Task: estimate the RPBE on r²SCAN geometries result for substitutional Na on the Ru site in amorphous Ru50Ta50 (unweighted average over sites) (remark: not checked against measurements; a learned potential made the glass; only 1 site gave a value; sites were chosen for an easy hop of the host's atom).
Answer: defect-pair binding energy with a neighbouring V_Ru (positive: attractive, negative: repulsive) 0.31 eV and Em (hop into adjacent Ru vacancy) 0.14 eV

Task: estimate the RPBE on r²SCAN geometries result for substitutional Rh on the Ru site in amorphous Ru70Ta30 (unweighted average over sites) (remark: not checked against measurements; a learned potential made the glass; sites were chosen for an easy hop of the host's atom).
Answer: defect-pair binding energy with a neighbouring V_Ru (positive: attractive, negative: repulsive) 0.06 eV and Em (hop into adjacent Ru vacancy) 0.30 eV

Task: estimate the RPBE on r²SCAN geometries result for substitutional Mo on the Ru site in amorphous Ru50Ta50 (unweighted average over sites) (remark: not checked against measurements; a learned potential made the glass; only 2 sites gave a value; sites were chosen for an easy hop of the host's atom).
Answer: defect-pair binding energy with a neighbouring V_Ru (positive: attractive, negative: repulsive) -0.11 eV and Em (hop into adjacent Ru vacancy) 0.40 eV

Task: estimate the PBEsol on r²SCAN geometries result for substitutional Cu on the Ru site in amorphous Ru80P20 (unweighted average over sites) (remark: not checked against measurements; a learned potential made the glass; sites were chosen for an easy hop of the host's atom).
Answer: defect-pair binding energy with a neighbouring V_Ru (positive: attractive, negative: repulsive) 0.14 eV and Em (hop into adjacent Ru vacancy) 0.49 eV

Task: estimate the PBEsol on r²SCAN geometries result for Cu on Ru's site in amorphous Ru50Zr50 (mean over sites) (remark: not checked against measurements; a learned potential made the glass; sites were chosen for an easy hop of the host's atom).
Answer: defect-pair binding energy with a neighbouring V_Ru (positive: attractive, negative: repulsive) -0.12 eV and Em (hop into adjacent Ru vacancy) 0.98 eV

Task: estimate the PBEsol on r²SCAN geometries result for substitutional Hf on the Ru site in amorphous Ru50Ta50 (unweighted average over sites) (remark: not checked against measurements; a learned potential made the glass; only 2 sites gave a value; sites were chosen for an easy hop of the host's atom).
Answer: defect-pair binding energy with a neighbouring V_Ru (positive: attractive, negative: repulsive) 0.36 eV and Em (hop into adjacent Ru vacancy) 0.21 eV

Q: What does PBEsol on r²SCAN geometries give for substitutional Al on the Ru site in amorphous Ru80P20 (unweighted average over sites) (remark: not checked against measurements; a learned potential made the glass; sites were chosen for an easy hop of the host's atom)?
A: The defect-pair binding energy with a neighbouring V_Ru (positive: attractive, negative: repulsive) is 0.19 eV and the Em (hop into adjacent Ru vacancy) is 0.38 eV.

Q: What does RPBE on r²SCAN geometries give for substitutional Al on the Ru site in amorphous Ru37Ta37N26 (unweighted average over sites) (remark: not checked against measurements; a learned potential made the glass; only 1 site gave a value; sites were chosen for an easy hop of the host's atom)?
A: The defect-pair binding energy with a neighbouring V_Ru (positive: attractive, negative: repulsive) is 0.29 eV, the Em (hop into adjacent Ru vacancy) is 1.54 eV and the vacancy-hop activation energy relative to Ru self-diffusion (migration barrier difference minus binding energy) is -0.73 eV.